Compound, Space group, System, Theory, Calculated E_gap [eV]
hexagonal KSnP, P63/mmc, at the lattice parameters of KZnP, HSE, 0.0